First-principles data

PbTlBr3(110) [Cmcm], 12.4 Å thick layer / DFT-r2SCAN / ionization potential 6.5 eV
GaMn8Ti3 [P3m1], Hf atom occupying a Ti lattice site (next to 12 Mn and 4 Ti), substitution level 1/9 / MACE-MPA-0 (machine-learned potential) / substitutional energy 0.3 eV
Y4Co3NiSn2 [Cm] / DFT-PBEsol / cell volume per atom 20 Å³ per atom
Zn3HgTe4 [R3m] / DFT-HSE06 / theoretical largest energy gap near the Fermi level 1.235 eV / theoretical energy gap between occupied and unoccupied states 1.235 eV
Zr4N3O [Cmmm] / DFT-r2SCAN / cell volume per atom 12 Å³ per atom
AuCsC2(110) [P4/mmm], 6.7 Å thick layer / HSEsol / ionization potential 5.2 eV
RhNbTaTi(110) [P4mm], 4.5 Å thick layer / DFT-PBEsol / surface formation energy 2.4 J m-2
AgGdSi [P-62m], Y atom occupying a Gd lattice site, substitution level 1/9 / DFT-PBEsol / substitutional energy -0.1 eV
NiSiP2 [P3m1], Sb atom occupying a Si lattice site, substitution level 1/9 / DFT-r2SCAN / lattice parameter a 3.493 angstrom / c-axis length 6.426 angstrom / mean dopant–neighbour distance over the 4 closest atoms 2.529 angstrom / lattice volume change on a per-atom basis 1.724 %
HgRb2GeSe4 [I-42m] / DFT-r2SCAN / theoretical minimum vertical band gap 2.093 eV
ZrLaSi [P4/nmm] / DFT-PBEsol (remark: without LO-TO splitting) / maximum zone-center phonon frequency (no LO-TO splitting) 270 cm-1
Be2SnPbSb4 [I-4] / r2SCAN+D3(BJ) / theoretical electronic band gap 0.0 eV